DFT results

## CuCs2Cl2F4 in I4/mmm, tetragonal
r2SCAN meta-GGA results
electron density of states mass: 6.2 m_e
effective density of conduction states at 300 K: 3.9e+20 per cm³
distance to the next conduction band of its spin: 0.45 eV
hole density of states mass: 29 m_e
effective density of valence states at 300 K: 3.9e+21 per cm³
distance to the next valence band of its spin: 0.87 eV

## La2MoO6 in I-42m
r2SCAN meta-GGA results
electron density of states mass: 9.2 m_e
effective density of conduction states at 300 K: 7e+20 per cm³
distance to the next conduction band: 0.01 eV
hole mass: 2.6 m_e
hole density of states mass: 9.4 m_e
effective density of valence states at 300 K: 7.2e+20 per cm³

## ordered Hf0.5Zr0.5RhSb in R3m, rhombohedral
r2SCAN meta-GGA results
electron density of states mass: 3.5 m_e
effective density of conduction states at 300 K: 1.7e+20 per cm³
distance to the next conduction band: 0.32 eV
hole mass: 0.54 m_e
hole density of states mass: 1.7 m_e
effective density of valence states at 300 K: 5.6e+19 per cm³

## C7H7N5S in C2/c, monoclinic
r2SCAN+rVV10 results
electron density of states mass: 6.7 m_e
effective density of conduction states at 300 K: 4.3e+20 per cm³
distance to the next conduction band: 0.00 eV
hole mass: 7.1 m_e
hole density of states mass: 6.8 m_e
effective density of valence states at 300 K: 4.5e+20 per cm³

## AuAc4NaO8 in Cmmm, orthorhombic
r2SCAN meta-GGA results
electron density of states mass: 2.3 m_e
effective density of conduction states at 300 K: 9e+19 per cm³
distance to the next conduction band: 2.69 eV
hole mass: 6.4 m_e
hole density of states mass: 10 m_e
effective density of valence states at 300 K: 8.1e+20 per cm³

## IrBa2H5 in I4mm, tetragonal
r2SCAN meta-GGA results
electron density of states mass: 1.9 m_e
effective density of conduction states at 300 K: 6.5e+19 per cm³
distance to the next conduction band: 0.66 eV
hole mass: 1.9 m_e
hole density of states mass: 5.0 m_e
effective density of valence states at 300 K: 2.8e+20 per cm³

## Cs2AsBrCl6 in Fm-3m
r2SCAN+rVV10 results
electron density of states mass: 0.28 m_e
effective density of conduction states at 300 K: 3.8e+18 per cm³
distance to the next conduction band: 4.58 eV
hole mass: 0.81 m_e
hole density of states mass: 7.7 m_e
effective density of valence states at 300 K: 5.4e+20 per cm³

## Ca3F7 in C2/m, monoclinic
r2SCAN meta-GGA results
electron density of states mass: 21 m_e
effective density of conduction states at 300 K: 2.4e+21 per cm³
hole mass: 4.7 m_e
hole density of states mass: 10 m_e
effective density of valence states at 300 K: 8.1e+20 per cm³
distance to the next valence band of its spin: 0.01 eV

## CoZnRb3Cs3O5 in Cm, monoclinic
r2SCAN+U results
electron density of states mass: 0.26 m_e
effective density of conduction states at 300 K: 3.4e+18 per cm³
distance to the next conduction band of its spin: 1.56 eV
distance to the conduction bottom of the other spin: 0.17 eV
hole mass: 38 m_e
hole density of states mass: 8.5 m_e

## AgNaSe in Pnma, orthorhombic
r2SCAN meta-GGA results
electron density of states mass: 0.11 m_e
effective density of conduction states at 300 K: 9.3e+17 per cm³
distance to the next conduction band: 1.47 eV
hole mass: 0.55 m_e
hole density of states mass: 1.1 m_e
effective density of valence states at 300 K: 2.9e+19 per cm³

## CoNiY2O6 in R-3, rhombohedral
r2SCAN+U results
electron density of states mass: 3.2 m_e
effective density of conduction states at 300 K: 1.5e+20 per cm³
distance to the next conduction band of its spin: 0.51 eV
distance to the conduction bottom of the other spin: 0.47 eV
hole mass: 0.77 m_e
hole density of states mass: 1.6 m_e

## KTi2Cl6 in C2/m
r2SCAN+U+rVV10 results
electron density of states mass: 3.8 m_e
effective density of conduction states at 300 K: 1.9e+20 per cm³
distance to the next conduction band of its spin: 0.76 eV
distance to the conduction bottom of the other spin: 1.55 eV
hole mass: 6.4 m_e
hole density of states mass: 10 m_e

## CrAgS2 in R-3m, rhombohedral
r2SCAN meta-GGA results
electron density of states mass: 2.1 m_e
effective density of conduction states at 300 K: 7.9e+19 per cm³
distance to the next conduction band of its spin: 0.51 eV
hole mass: 1.6 m_e
hole density of states mass: 2.2 m_e
effective density of valence states at 300 K: 8.4e+19 per cm³

## CrSn3(PO4)6 in R3
r2SCAN meta-GGA results
electron density of states mass: 20 m_e
effective density of conduction states at 300 K: 2.3e+21 per cm³
distance to the next conduction band: 0.01 eV
hole mass: 8.2 m_e
hole density of states mass: 15 m_e
effective density of valence states at 300 K: 1.4e+21 per cm³

## NiKBr3 in P63/mmc, hexagonal
r2SCAN+U+rVV10 results
electron density of states mass: 9.4 m_e
effective density of conduction states at 300 K: 7.2e+20 per cm³
distance to the next conduction band of its spin: 0.00 eV
hole mass: 2.1 m_e
hole density of states mass: 6.4 m_e
effective density of valence states at 300 K: 4.1e+20 per cm³

## SnAgLaSe3 in Cmcm, orthorhombic
r2SCAN+rVV10 results
electron density of states mass: 1.5 m_e
effective density of conduction states at 300 K: 4.6e+19 per cm³
distance to the next conduction band: 0.25 eV
hole mass: 0.81 m_e
hole density of states mass: 1.9 m_e
effective density of valence states at 300 K: 6.7e+19 per cm³

## TaLiN2 in C2/c, monoclinic
r2SCAN meta-GGA results
electron density of states mass: 0.63 m_e
effective density of conduction states at 300 K: 1.3e+19 per cm³
distance to the next conduction band: 1.09 eV
hole mass: 0.91 m_e
hole density of states mass: 1.2 m_e
effective density of valence states at 300 K: 3.4e+19 per cm³

## Sr4FeMoO8 in C2/m
r2SCAN+U results
electron density of states mass: 2.9 m_e
effective density of conduction states at 300 K: 1.2e+20 per cm³
distance to the next conduction band of its spin: 0.44 eV
hole mass: 7.1 m_e
hole density of states mass: 6.8 m_e
effective density of valence states at 300 K: 4.5e+20 per cm³

## EuRbAsS3 in P21/c, monoclinic
r2SCAN+rVV10 results
electron density of states mass: 2.6 m_e
effective density of conduction states at 300 K: 1.1e+20 per cm³
distance to the next conduction band of its spin: 0.00 eV
distance to the conduction bottom of the other spin: 0.07 eV
hole density of states mass: 27 m_e
effective density of valence states at 300 K: 3.5e+21 per cm³

## SrFeRuO6 in P312
r2SCAN+U results
electron density of states mass: 10 m_e
effective density of conduction states at 300 K: 8.1e+20 per cm³
distance to the next conduction band of its spin: 0.22 eV
hole mass: 1.9 m_e
hole density of states mass: 3.7 m_e
effective density of valence states at 300 K: 1.8e+20 per cm³

## YbSbO3 in R-3, rhombohedral
r2SCAN meta-GGA results
electron density of states mass: 37 m_e
effective density of conduction states at 300 K: 5.7e+21 per cm³
distance to the next conduction band of its spin: 3.05 eV
hole mass: 2.8 m_e
hole density of states mass: 9.4 m_e
effective density of valence states at 300 K: 7.2e+20 per cm³

## ZnAg3K3F8 in R-3m, rhombohedral
r2SCAN meta-GGA results
electron density of states mass: 0.60 m_e
effective density of conduction states at 300 K: 1.2e+19 per cm³
distance to the next conduction band: 3.45 eV
hole mass: 31 m_e
hole density of states mass: 27 m_e
effective density of valence states at 300 K: 3.6e+21 per cm³

## RbAs4O6F in P6/mmm, hexagonal
r2SCAN+rVV10 results
electron density of states mass: 2.5 m_e
effective density of conduction states at 300 K: 1e+20 per cm³
distance to the next conduction band: 0.90 eV
hole mass: 3.6 m_e
hole density of states mass: 10 m_e
effective density of valence states at 300 K: 8.3e+20 per cm³

## ordered Rb0.5Na0.5OsO4 in C2/m, monoclinic
r2SCAN meta-GGA results
electron density of states mass: 7.9 m_e
effective density of conduction states at 300 K: 5.6e+20 per cm³
distance to the next conduction band of its spin: 0.02 eV
hole mass: 32 m_e
hole density of states mass: 17 m_e
effective density of valence states at 300 K: 1.7e+21 per cm³

## Bi9Si6O26 in P1, triclinic
r2SCAN meta-GGA results
electron density of states mass: 3.4 m_e
effective density of conduction states at 300 K: 1.6e+20 per cm³
distance to the next conduction band of its spin: 2.87 eV
distance to the conduction bottom of the other spin: 2.94 eV
hole mass: 4.7 m_e
hole density of states mass: 5.8 m_e

## HgNa2O2 in I4/mmm, tetragonal
r2SCAN meta-GGA results
electron density of states mass: 2.9 m_e
effective density of conduction states at 300 K: 1.3e+20 per cm³
distance to the next conduction band: 2.20 eV
hole mass: 3.1 m_e
hole density of states mass: 8.4 m_e
effective density of valence states at 300 K: 6.1e+20 per cm³

## Cs4FeO4 in P21/c
r2SCAN+U results
electron density of states mass: 14 m_e
effective density of conduction states at 300 K: 1.3e+21 per cm³
distance to the next conduction band of its spin: 0.00 eV
hole density of states mass: 16 m_e
effective density of valence states at 300 K: 1.7e+21 per cm³
distance to the next valence band of its spin: 0.00 eV

## ordered Ba0.5Sr0.5AgSF in P4mm, tetragonal
r2SCAN meta-GGA results
electron density of states mass: 0.41 m_e
effective density of conduction states at 300 K: 6.6e+18 per cm³
distance to the next conduction band: 1.53 eV
hole mass: 1.2 m_e
hole density of states mass: 3.5 m_e
effective density of valence states at 300 K: 1.6e+20 per cm³

## Fe2CrTi3(PO4)6 in P1
r2SCAN+U results
electron density of states mass: 9.2 m_e
effective density of conduction states at 300 K: 7e+20 per cm³
distance to the next conduction band of its spin: 0.11 eV
distance to the conduction bottom of the other spin: 0.17 eV
hole density of states mass: 13 m_e
effective density of valence states at 300 K: 1.2e+21 per cm³

## La2LiHO3 in Immm, orthorhombic
r2SCAN meta-GGA results
electron density of states mass: 1.2 m_e
effective density of conduction states at 300 K: 3.4e+19 per cm³
distance to the next conduction band: 1.01 eV
hole mass: 1.0 m_e
hole density of states mass: 2.6 m_e
effective density of valence states at 300 K: 1.1e+20 per cm³

## V2AgO6H in C2/c, monoclinic
r2SCAN meta-GGA results
electron density of states mass: 6.4 m_e
effective density of conduction states at 300 K: 4e+20 per cm³
distance to the next conduction band: 0.00 eV
hole mass: 4.9 m_e
hole density of states mass: 5.5 m_e
effective density of valence states at 300 K: 3.2e+20 per cm³

## ScMgNaBr6 in P-31c, trigonal
r2SCAN+rVV10 results
electron density of states mass: 20 m_e
effective density of conduction states at 300 K: 2.2e+21 per cm³
distance to the next conduction band: 0.00 eV
hole mass: 2.5 m_e
hole density of states mass: 7.1 m_e
effective density of valence states at 300 K: 4.7e+20 per cm³